DFT results

CdNa$_2$Cl$_4$ in Pbam, No. 55, (010) slab, 5.9 Å film | HSE06@PBE | E$_{vac}$ − E$_{CBM}$: 2.6 eV
Ta3N5 in Cmcm, (001) surface, 20.7 Å film | r2SCAN | E$_{vac}$ − E$_{CBM}$: 3.4 eV
AgLiF$_4$ in P2$_1$/c, No. 14, (001) slab, 8.1 Å film | PBEsol | E$_{vac}$ − E$_{CBM}$: 7.6 eV
low quartz (SiO$_2$), (0001) slab, 5.5 Å film | PBEsol | E$_{vac}$ − E$_{CBM}$: 4.8 eV; vs experiment: SiO2 (amorphous): electron affinity = 0.9 eV (300 K, approximate)
ordered Mg$_{0.5}$Zn$_{0.5}$O in P3m1, No. 156, (11$\bar{2}$0) slab, 9.9 Å film | PBE | E$_{vac}$ − E$_{CBM}$: 3.7 eV
HfSSe in P3m1, sheet, 1 layer | r2SCAN (remark: doubtful) | E$_{vac}$ − E$_{CBM}$: 5.0 eV
wurtzite ZnO in P63mc, (10-10) surface, 8.4 Å film | PBEsol | E$_{vac}$ − E$_{CBM}$: 4.9 eV; vs experiment: electron affinity = 4.6 eV (single crystal, (10-10) face, sputtered and annealed, extrapolated to time zero after annealing, ARUPS)
ZnMg$_2$O$_3$ in P$\bar{3}$m1, No. 164, (11$\bar{2}$0) slab, 9.0 Å film | PBE+D3 | E$_{vac}$ − E$_{CBM}$: 3.3 eV
CaPbH$_4$ in Pmn2$_1$, No. 31, (100) slab, 5.4 Å film | r2SCAN | E$_{vac}$ − E$_{CBM}$: 2.5 eV
SrCd2Sb2, (11-20) film, about 9 Å thick | PBEsol | E$_{vac}$ − E$_{CBM}$: 3.3 eV
YNaF$_4$ in R$\bar{3}$m, No. 166, (11$\bar{2}$0) slab, 5.9 Å film | PBE | E$_{vac}$ − E$_{CBM}$: 2.1 eV
monoclinic HfO$_2$, (001) slab, 5.2 Å film | HSE06@PBE | E$_{vac}$ − E$_{CBM}$: 2.3 eV; vs experiment: HfO2 (phase not stated): electron affinity = 2.7 eV
Sn$_2$TiS$_6$, 2D sheet | HSE06 | E$_{vac}$ − E$_{CBM}$: 5.5 eV
CuPt-ordered In$_{0.5}$Ga$_{0.5}$Sb, (11$\bar{2}$0) slab, 4.5 Å film | r2SCAN | E$_{vac}$ − E$_{CBM}$: 3.8 eV
Ge2BiSbTe5 in Cm, (010) surface, 12.1 Å film | LDA | E$_{vac}$ − E$_{CBM}$: 4.3 eV
ordered GeSe$_{0.5}$S$_{0.5}$ in Pmc2$_1$, No. 26, 2D sheet, 1 layer | HSE06@PBE | E$_{vac}$ − E$_{CBM}$: 3.1 eV
ordered Ga$_{0.5}$Al$_{0.5}$Te, 2D sheet, under -0.8% of biaxial strain in its plane | PBEsol (remark: doubtful) | E$_{vac}$ − E$_{CBM}$: 3.7 eV
PAsO4, sheet | HSE06@PBE | E$_{vac}$ − E$_{CBM}$: 3.8 eV
Bi$_2$Sb$_4$Te$_6$Se$_3$, 2D sheet | HSE06 | E$_{vac}$ − E$_{CBM}$: 4.5 eV
ordered Sn$_{0.5}$Ge$_{0.5}$ in P6$_3$mc, No. 186, (10$\bar{1}$0) slab, 11.2 Å film, hydrogen-capped | PBEsol | E$_{vac}$ − E$_{CBM}$: 3.9 eV
WSSe in R3m, No. 160, 2D sheet, 4 layers | rSCAN (remark: doubtful) | E$_{vac}$ − E$_{CBM}$: 5.8 eV
YAP (AlYO$_3$), (100) slab, 8.0 Å film | PW91 | E$_{vac}$ − E$_{CBM}$: 2.7 eV
InS in P6$_3$/mmc, No. 194, 2D sheet, 3 layers | r2SCAN+D4 | E$_{vac}$ − E$_{CBM}$: 4.7 eV
BiSbTe3, Se substituting for Te (next to 2 Bi and 1 Sb) in a sheet, 1 in 12 | PBE (remark: doubtful) | E$_{vac}$ − E$_{CBM}$: 4.5 eV